Crystal	Symmetry	Case	Theory	Remark	Result
zirconium vanadium telluride ZrVTe4	P2/m	sheet, 2L	rVV10	-	magnetization M 0.23 μ_B/atom
Heusler NbNi2Ga	Fm-3m	(110) surface, 6.3 Å film	vdW-DF-cx	doubtful: it includes the strain energy of another functional's geometry	surface energy γ 2.35 J/m²
TaNi3	Pm-3n	Nb substituting for Ta, 1 in 8	DFT (PBEsol)	-	DOS near E_F (about ±0.4 eV) 0.881 states/eV per atom
SnGe12Si	R3m	-	hybrid DFT (HSE06)	-	calculated energy gap between occupied and unoccupied states 0.165 eV
titanium rhodium silicide TiRh2Si	I4/mmm	(100)-oriented surface, 5.9 Å thin film	DFT (r2SCAN)	-	DOS near E_F (about ±0.2 eV) 0.561 states/eV per atom
magnesium lanthanum molybdenum oxide MgLa2MoO6	R-3	substitutional Hf impurity at the La site (Hf(La)), substitution level 1/6	vdW-DF2	-	DOS near E_F (about ±0.4 eV) 0.399 states/eV per atom; spin polarisation near the Fermi level 30.92 %; cell spin magnetic moment 4.725 μB; largest local spin magnetic moment μ_spin 2.269 μB
scheelite-type YVO4	I41/a	Gd substituting for Y, 1 in 4	DFT (PBEsol)	-	unit cell dimension a 5.015 Å; unit cell dimension c 11.17 Å; average distance from the dopant site to its 8 nearest neighbors 2.375 Å; per-atom volume change ΔV/V_0 0.772 %
SrPtAl2Si	I4mm	(100) surface, 12.6 Å film	DFT (PBEsol)	-	DOS near E_F (about ±0.2 eV) 0.370 states/eV per atom
Mo4Se3Te5	Pm	Sb substituting for Se (site 1 of 3), 1 in 6	r²SCAN+rVV10	-	unit cell dimension a 6.025 Å; b lattice parameter 3.474 Å; unit cell dimension c 13.69 Å; average distance from the dopant site to its 3 nearest neighbors 2.736 Å; per-atom volume change ΔV/V_0 0.345 %
indium gallium aluminum nitride InGa6AlN8	F-43m	neutral Al on the Ga site (Al(Ga)), pure-element reservoirs, 32-atom supercell	DFT (LDA)	doubtful: it includes the strain energy of another functional's geometry	defect formation enthalpy ΔH_f -1.88 eV
Mg3Ga2GeO8	Cm	neutral Mg-on-Ga antisite (site 2 of 2), 28-atom cell, from the pure elements	DFT (r2SCAN)	-	defect formation enthalpy ΔH_f 0.30 eV
MoCoNi2	I4/mmm	(100) surface, 5.2 Å film	PET-OMat-S (machine-learned potential)	-	surface energy γ 2.80 J/m²
M-type GdTaO4	C2/c	Ti substituting for Gd, 1 in 4	DFT (PBEsol)	doubtful	cell spin magnetic moment 20 μB; largest local spin magnetic moment μ_spin 6.787 μB
TaMoReSe6	Cm	-	r²SCAN+rVV10	-	m_h* (harmonic average over directions) 1.187 m_0
Y-Cu-Ga compound YCu3Ga2	Cmmm	-	HISS	-	DOS near E_F (about ±0.4 eV) 0.285 states/eV per atom
Y-Pd-Ag compound Y3PdAg2	P4/mmm	(110)-oriented surface, 10.0 Å thin film	r²SCAN+SOC	-	surface energy γ 1.07 J/m²